First-principles data

## Al2In2GaP5 [Pm, monoclinic]
MACE-MPA-0+D3(BJ) (machine-learned potential) results
formation enthalpy: -0.37 eV per atom

## BiGaCS [R3m, rhombohedral], freestanding sheet, 1-layer
PBE+D3(BJ) results
formation enthalpy: 0.22 eV per atom

## BaSrInTaO6 [I4/mmm, tetragonal]
MACE-MPA-0 (machine-learned potential) results
formation enthalpy: -2.76 eV per atom

## ZrTi2TaVN5 [Imm2, orthorhombic]
SCAN results
remark: doubtful: it includes the strain energy of another functional's geometry
formation enthalpy: -1.62 eV per atom